First-principles data

r2SCAN meta-GGA gives RbSnInCl6 (space group P312) a shear modulus (Hill average) of 2.62 GPa, a Young's modulus (Hill average) of 7.40 GPa, an elastic constant C11 of 25.00 GPa, an elastic constant C12 of 22.45 GPa, an elastic constant C13 of 10.36 GPa and an elastic constant C33 of 11.51 GPa. MACE-MPA-0 (machine-learned potential) gives AgSeO3 (space group P2_1/m, #11) a shear modulus (Hill average) of 23.60 GPa, a Young's modulus (Hill average) of 62.13 GPa, a Poisson's ratio (Hill average) of 0.316, a longitudinal speed of sound in a polycrystal of 3.914 km/s, a transverse speed of sound in a polycrystal of 2.029 km/s and an elastic Debye temperature of 283.2 K.